Formula & Case & Theory & Remark & Polar angle of the HfFO(OH) flight direction upon escape from the surface [°] & in-plane translational energy of HfFO(OH) on leaving the surface [eV] & Internal kinetic energy of HfFO(OH) at the moment of escape [eV] & Kinetic energy in the slab upon escape of the HfFO(OH) species [eV] & Δr_max of the slab atoms as the ejected HfFO(OH) comes clear [Å] \\
\hline
hydroxylated m-HfO2 (-111) with 2.3/nm² terminal OH and 2.3/nm² bridging OH, subsequently modified by replacing OH with F (3.1/nm²) & recoil ejection of HfF from the surface, kick along the outward normal to the group HfF as a whole with ligands that it shared with its neighbours, which has 6 Hf-O and 1 F-Hf bonds to the surface and whose Hf lies 2.01 Å below the highest atom, 1.31 nm² cell at 0 K, one trajectory after a recoil of 20.18 eV & r²SCAN molecular dynamics & may be off, as the trajectory didn't conserve energy well & 55 & 1.14 & 2.00 & 3.79 & 0.88 \\